Crystal  Space group  Functional  Mean distance from Al to its 11 nearest neighbours [Å]
Zr₈AlIn₃  Imm2  DFT (r2SCAN)  3.083
Zr₄Pt₂Pd₂AlGa₃  Imm2  DFT (r2SCAN)  2.871